First-principles data

r²SCAN+rVV10 run on Rb3Ac2PaS6 (#12) finished: magnetic moment per atom = 0.00 μB per atom